Simulation summary

zinc blende AlAs in F-43m, As_i⁰, 54-atom cell, As-rich; MACE-MPA-0 (machine-learned potential); formation energy 2.89 eV
diamond-cubic Ge, (110) face, 10.2 Å film, hydrogen-capped; PBE; ionization potential 4.39 eV
WMoCuAl5 in P4/mmm, Ni_Cu, 1 in 4; PBE; substitution energy 0.13 eV
Ta3CN2 in Ama2; PBE; volume 11.8 Å³/atom
magnesite (MgCO3), C_i⁰, 30-atom cell, from the pure elements; optB88-vdW (remark: doubtful: it includes the strain energy of another functional's geometry); formation energy 5.84 eV
PdTeSe in P213; r2SCAN+rVV10 (remark: doubtful: it includes the strain energy of another functional's geometry); formation energy -0.31 eV/atom
orthorhombic PtSi, (010) face, 7.3 Å film; AM05; density of states within about 0.2 eV of the Fermi level 0.363 states/eV per atom
Janus PtSSe in P3m1, two-dimensional structure, 3 layers; LDA (remark: doubtful); density of states within about 0.2 eV of the Fermi level 0.166 states/eV per atom
ordered GaSe0.75S0.25 in P3m1, under -2.4% of biaxial strain in the (0001) plane; HSE06; theoretical widest gap near the Fermi level 2.128 eV; theoretical gap between filled and empty levels 2.128 eV
ordered ZnS0.5Se0.5 in P-4m2; r2SCAN; theoretical widest gap near the Fermi level 2.172 eV; theoretical gap between filled and empty levels 2.172 eV
spinel CoCr2O4 in Fd-3m; PBE; largest spin moment on one atom 3.116 μB
2H-CuAlO2 in P63/mmc, (11-20) surface, 7.1 Å film; PBEsol; theoretical band gap 1.54 eV
rock salt RbBr, Li_i⁰, 32-atom cell; r2SCAN; largest shift of a host atom 0.435 Å
Ni2Cu3 in C2/m, (001) face, 11.8 Å film; PBEsol; surface energy 2.71 J/m2
Na2SO4-V, (010) face, 9.8 Å film; PBEsol; surface energy 0.41 J/m2
zinc blende InBi, (110) face, 14.5 Å film; RPBE; work function 4.02 eV
Mg3Zn4O7 in Cm, N_O (site 1 of 7), 7.14% N; HSEsol; theoretical gap between filled and empty levels 1.561 eV; net spin moment of the cell 1 μB; largest spin moment on one atom 0.545 μB
ordered Hf0.5Ti0.5Si in P21/m, Nb_Hf, 1 in 8; PBE; density of states within about 0.4 eV of the Fermi level 0.377 states/eV per atom
CsKTe3 in Cmc21, (110) face, 6.9 Å film; PW91 (remark: doubtful: it includes the strain energy of another functional's geometry); surface energy 0.17 J/m2
Ag3Sb in Pmm2, Zn_Ag (site 2 of 3), under -0.5% of biaxial strain in the (001) plane, 4.17% Zn; PBEsol; lattice constant a 3.137 Å; lattice constant b 4.660 Å; lattice constant c 5.129 Å; mean distance from the doped site to its 12 nearest neighbours 3.005 Å; change in volume per atom -0.125 %
MgAu2PbSn2 in R3m, (11-20) face, 4.6 Å film; r2SCAN; theoretical band gap 0.00 eV
CaCdF4 in R-3m, (11-20) surface, 7.6 Å film; PBE+D4; electron affinity 3.23 eV
Heusler LiAg2Sn, Hf_Sn, 1 in 8; rSCAN; density of states within about 0.4 eV of the Fermi level 0.277 states/eV per atom
Sn3Si2CGe4 in Imm2, (100) surface, 8.0 Å film; PBE+D3(BJ); work function 4.31 eV